Simulation summary

Pt<sub>2</sub>AuZn<sub>3</sub> in P4/mmm, pressurized to 1.5 GPa by HSE06 hybrid DFT => density of states within about 0.2 eV of the Fermi level 0.197 states/eV per atom
YAu<sub>2</sub>Si<sub>2</sub> in I4/mmm, constrained to the YFe<sub>2</sub>Si<sub>2</sub> lattice by r2SCAN meta-GGA => density of states within about 0.2 eV of the Fermi level 0.202 states/eV per atom
Ge<sub>4</sub>C in R3m, (0001) plane strained biaxially by +1% by optPBE-vdW => density of states within about 0.2 eV of the Fermi level 0.109 states/eV per atom
NiCuIn4 in P4/mmm, on the lattice of NiAgIn4 by WC => density of states within about 0.2 eV of the Fermi level 0.405 states/eV per atom
LiNiAl<sub>2</sub> in Fm-3m, constrained to the LiPtAl<sub>2</sub> lattice by r2SCAN meta-GGA => density of states within about 0.2 eV of the Fermi level 0.260 states/eV per atom, mean Fermi velocity 9.296 10⁵ m/s, largest spin moment on one atom 0.000 μB, Drude plasma energy (mean over directions) 6.657 eV, resistivity times mean free path, ρλ (mean over directions) 10.67 10⁻¹⁶ Ω m²
MnP-type PdSi in Pnma, -3.6% biaxial strain in the (100) plane by DFT (PBEsol) => density of states within about 0.2 eV of the Fermi level 0.263 states/eV per atom, energy relative to the unstrained cell 28.50 meV/atom, mean in-plane stress, positive in tension -8.843 GPa
TaAu in P4/nmm by MS2 => density of states within about 0.2 eV of the Fermi level 0.754 states/eV per atom, mean Fermi velocity 5.232 10⁵ m/s
HfSnSe<sub>2</sub>Te<sub>2</sub> in P-3m1 by optB88-vdW => density of states within about 0.2 eV of the Fermi level 0.371 states/eV per atom
dicobalt carbide in Pnnm, +2.4% [100] uniaxial strain, lateral dimensions fixed by DFT-LDA => density of states within about 0.2 eV of the Fermi level 1.033 states/eV per atom
WFeCoSi in F-43m by DFT-LDA => density of states within about 0.2 eV of the Fermi level 1.120 states/eV per atom, mean Fermi velocity 2.128 10⁵ m/s, spin polarisation near the Fermi level -38.59 %, largest spin moment on one atom 1.141 μB
Ti<sub>4</sub>GaN<sub>2</sub>S in P-6m2 by HSE06 hybrid DFT => density of states within about 0.2 eV of the Fermi level 0.393 states/eV per atom
Ba<sub>2</sub>Au<sub>2</sub>SnAs in P-6m2 by rMS-RPBEl => density of states within about 0.2 eV of the Fermi level 0.511 states/eV per atom
Mg<sub>3</sub>Y<sub>2</sub>Zr in P4/mmm by DFT-LDA => density of states within about 0.2 eV of the Fermi level 1.109 states/eV per atom
MoCuAl2 in P4/mmm by HSE06 hybrid DFT => density of states within about 0.2 eV of the Fermi level 0.208 states/eV per atom, spin polarisation near the Fermi level 25.57 %, shear modulus (Hill average) 98.24 GPa, Young's modulus (Hill average) 243.9 GPa, elastic constant C11 272.1 GPa, elastic constant C12 90.69 GPa
molybdenum monophosphide in P-6m2, (11-20) plane strained biaxially by +1% by HISS => density of states within about 0.2 eV of the Fermi level 0.271 states/eV per atom, mean Fermi velocity 8.266 10⁵ m/s, energy relative to the unstrained cell 4.993 meV/atom, mean in-plane stress, positive in tension 5.666 GPa
MnIn in P6/mmm, -2% [11-20] uniaxial strain by PBEsol+SOC => density of states within about 0.2 eV of the Fermi level 1.167 states/eV per atom, largest spin moment on one atom 3.141 μB, largest orbital moment on one atom, in size 0.010 μB